Calculated properties

1. LaCu3AlTc3O12 [P2/c]: r2SCAN+U volume 10.4 Å³ per atom
2. Ag2OF [P-3m1]: r2SCAN (remark: the magnetic order is undecided) net moment 0.06 μB per atom